{"formula": "orthorhombic Hf6Ru5Rh", "sg": "Immm, No. 71", "xc": "r2SCAN meta-GGA", "unscreened intraband plasma energy [eV]": 3.95, "lowest principal unscreened plasma frequency [eV]": 3.78, "lowest volume plasmon energy E_p [eV]": 12.73, "solar absorptance at zero transmittance [%]": 47, "daylight transmittance of a 10 nm film [%]": 27, "hyperbolic spectral bandwidth Δ(ħω) [eV]": 0.00}
{"formula": "monoclinic Ca8Pd2Bi", "sg": "C2/m, No. 12", "xc": "r2SCAN meta-GGA", "unscreened intraband plasma energy [eV]": 2.28, "lowest principal unscreened plasma frequency [eV]": 2.16, "lowest volume plasmon energy E_p [eV]": 9.81, "−ε_1/ε_2 at 633 nm": 0.63, "solar absorptance at zero transmittance [%]": 44, "daylight transmittance of a 10 nm film [%]": 48}
{"formula": "tetragonal TaMnRuAl", "sg": "P4mm, No. 99", "xc": "r2SCAN meta-GGA", "unscreened intraband plasma energy [eV]": 2.62, "lowest volume plasmon energy E_p [eV]": 21.18, "solar absorptance at zero transmittance [%]": 45, "daylight transmittance of a 10 nm film [%]": 20, "mean imaginary dielectric constant ε₂ due to interband transitions at wavelengths of 800 to 2500 nm": 36}
{"formula": "tetragonal Y2AuGe2", "sg": "P4/mbm, No. 127", "xc": "r2SCAN meta-GGA", "unscreened intraband plasma energy [eV]": 3.70, "lowest principal unscreened plasma frequency [eV]": 3.52, "lowest volume plasmon energy E_p [eV]": 14.62, "solar absorptance at zero transmittance [%]": 50, "daylight transmittance of a 10 nm film [%]": 23, "hyperbolic spectral bandwidth Δ(ħω) [eV]": 0.00}
{"formula": "rhombohedral Au3Zn4", "sg": "R-3m, No. 166", "xc": "r2SCAN meta-GGA", "unscreened intraband plasma energy [eV]": 7.07, "lowest principal unscreened plasma frequency [eV]": 5.96, "−ε_1/ε_2 at 633 nm": 1.8, "solar absorptance at zero transmittance [%]": 22, "daylight transmittance of a 10 nm film [%]": 33, "hyperbolic spectral bandwidth Δ(ħω) [eV]": 0.00}
{"formula": "trigonal ScZnAlGe2", "sg": "P3m1, No. 156", "xc": "r2SCAN meta-GGA", "unscreened intraband plasma energy [eV]": 2.73, "lowest principal unscreened plasma frequency [eV]": 2.30, "lowest volume plasmon energy E_p [eV]": 15.64, "solar absorptance at zero transmittance [%]": 50, "daylight transmittance of a 10 nm film [%]": 24, "hyperbolic spectral bandwidth Δ(ħω) [eV]": 0.02}
{"formula": "orthorhombic BaAg2Au3", "sg": "Cmcm, No. 63", "xc": "r2SCAN meta-GGA", "unscreened intraband plasma energy [eV]": 3.75, "lowest principal unscreened plasma frequency [eV]": 3.25, "−ε_1/ε_2 at 633 nm": 0.38, "solar absorptance at zero transmittance [%]": 41, "daylight transmittance of a 10 nm film [%]": 31, "hyperbolic spectral bandwidth Δ(ħω) [eV]": 0.00}
{"formula": "La2IrPt3Ga4", "sg": "P-4m2", "xc": "r2SCAN meta-GGA", "unscreened intraband plasma energy [eV]": 4.06, "lowest principal unscreened plasma frequency [eV]": 2.90, "lowest volume plasmon energy E_p [eV]": 13.51, "−ε_1/ε_2 at 633 nm": 0.12, "solar absorptance at zero transmittance [%]": 41, "daylight transmittance of a 10 nm film [%]": 28}
{"formula": "tetragonal SrCuZnGe2", "sg": "I-4m2, No. 119", "xc": "r2SCAN meta-GGA", "unscreened intraband plasma energy [eV]": 4.73, "lowest principal unscreened plasma frequency [eV]": 4.11, "lowest volume plasmon energy E_p [eV]": 14.11, "solar absorptance at zero transmittance [%]": 49, "daylight transmittance of a 10 nm film [%]": 30, "hyperbolic spectral bandwidth Δ(ħω) [eV]": 0.00}
{"formula": "FeCoPt2", "sg": "I4/mmm", "xc": "r2SCAN meta-GGA", "unscreened intraband plasma energy [eV]": 6.41, "solar absorptance at zero transmittance [%]": 36, "daylight transmittance of a 10 nm film [%]": 13, "hyperbolic spectral bandwidth Δ(ħω) [eV]": 0.00, "mean imaginary dielectric constant ε₂ due to interband transitions at wavelengths of 800 to 2500 nm": 21}
{"formula": "tetragonal La4Bi2Te", "sg": "I-42d, No. 122", "xc": "r2SCAN+rVV10", "unscreened intraband plasma energy [eV]": 1.69, "lowest volume plasmon energy E_p [eV]": 11.40, "solar absorptance at zero transmittance [%]": 54, "daylight transmittance of a 10 nm film [%]": 51, "hyperbolic spectral bandwidth Δ(ħω) [eV]": 0.00, "mean imaginary dielectric constant ε₂ due to interband transitions at wavelengths of 800 to 2500 nm": 30}
{"formula": "PtAgIn4", "sg": "P4/mmm", "xc": "r2SCAN meta-GGA", "unscreened intraband plasma energy [eV]": 7.22, "lowest principal unscreened plasma frequency [eV]": 7.03, "lowest volume plasmon energy E_p [eV]": 11.10, "−ε_1/ε_2 at 633 nm": 0.36, "solar absorptance at zero transmittance [%]": 25, "daylight transmittance of a 10 nm film [%]": 19}
{"formula": "hexagonal La3RhIn2Al3", "sg": "P-62m, No. 189", "xc": "r2SCAN meta-GGA", "unscreened intraband plasma energy [eV]": 2.56, "lowest principal unscreened plasma frequency [eV]": 1.83, "lowest volume plasmon energy E_p [eV]": 12.69, "solar absorptance at zero transmittance [%]": 45, "daylight transmittance of a 10 nm film [%]": 23, "hyperbolic spectral bandwidth Δ(ħω) [eV]": 0.00}
{"formula": "rhombohedral Ca4Zn3Al", "sg": "R-3m, No. 166", "xc": "r2SCAN meta-GGA", "unscreened intraband plasma energy [eV]": 5.73, "lowest principal unscreened plasma frequency [eV]": 5.64, "lowest volume plasmon energy E_p [eV]": 11.64, "−ε_1/ε_2 at 633 nm": 0.13, "solar absorptance at zero transmittance [%]": 33, "daylight transmittance of a 10 nm film [%]": 32}
{"formula": "monoclinic ScAu8Al2", "sg": "C2/m, No. 12", "xc": "r2SCAN meta-GGA", "unscreened intraband plasma energy [eV]": 4.47, "lowest principal unscreened plasma frequency [eV]": 3.86, "−ε_1/ε_2 at 633 nm": 0.39, "solar absorptance at zero transmittance [%]": 32, "daylight transmittance of a 10 nm film [%]": 19, "hyperbolic spectral bandwidth Δ(ħω) [eV]": 0.00}
{"formula": "PdRh2Te6", "sg": "C2/m", "xc": "r2SCAN+rVV10", "unscreened intraband plasma energy [eV]": 3.13, "lowest principal unscreened plasma frequency [eV]": 2.54, "lowest volume plasmon energy E_p [eV]": 18.45, "solar absorptance at zero transmittance [%]": 45, "daylight transmittance of a 10 nm film [%]": 18, "hyperbolic spectral bandwidth Δ(ħω) [eV]": 0.00}